Calculated properties

Task: estimate the harmonic transition-state theory on r²SCAN+rVV10//rev-vdW-DF2 result for the reaction of adsorbed RuCl2(CO)3 with adsorbed Zn(C2H5) to form adsorbed Zn(C2H5)Cl and RuCl(CO)3 on Ru(0001) (remark: the same calculation in rev-vdW-DF2 missed its lab check on barriers; only an estimate, as no saddle converged; a reactant or product has no intact minimum).
Answer: 200 °C forward rate constant per site at unit coverages, log10(k/s⁻¹) 3.3, 300 °C forward rate constant per site at unit coverages, log10(k/s⁻¹) 4.9 and 400 °C forward rate constant per site at unit coverages, log10(k/s⁻¹) 5.9

Q: What does harmonic transition-state theory on rev-vdW-DF2 give for the reaction Rh(acac)(CO)2* → Rh(CH3C(O)CHC(CH2)O)(CO)2* + H* on Rh(111) (acac: acetylacetonate) (remark: this method missed its lab check on barriers)?
A: The lg(k_fwd/s⁻¹) at 200 °C is 10.5, the lg(k_fwd/s⁻¹) at 300 °C is 10.9, the lg(k_fwd/s⁻¹) at 400 °C is 11.2, the lg(k_rev/s⁻¹) at 300 °C, site-normalised, unit coverages is 6.5 and the common logarithm of the reaction probability per molecule striking the surface from the gas at 300 °C is 0.0.

Q: What does harmonic transition-state theory on optB88-vdW//rev-vdW-DF2 give for the reaction of adsorbed Al(CH3)3F with adsorbed MoF5 to form adsorbed Al(CH3)2F and Mo(CH3)F5 on Mo(321) (remark: the same calculation in rev-vdW-DF2 missed its lab check on barriers; a bond is so stretched that an adsorbate may be little more than its pieces; the barrier may be far too high, as the path may not begin at the reactant's lowest pose; only an estimate, as no saddle converged)?
A: The 200 °C forward rate constant per site at unit coverages, log10(k/s⁻¹) is 0.0, the 300 °C forward rate constant per site at unit coverages, log10(k/s⁻¹) is 2.2 and the 400 °C forward rate constant per site at unit coverages, log10(k/s⁻¹) is 3.8.

Task: estimate the harmonic transition-state theory on rev-vdW-DF2 result for the step c-[CH2CH2CHCHCH](ad) → CpH(ad) + H(ad) on the (111) facet of Ir (remark: this method missed its lab check on barriers).
Answer: lg(k_fwd/s⁻¹) at 200 °C 10.3, lg(k_fwd/s⁻¹) at 300 °C 10.7, lg(k_fwd/s⁻¹) at 400 °C 11.1 and lg(k_rev/s⁻¹) at 300 °C, site-normalised, unit coverages 5.6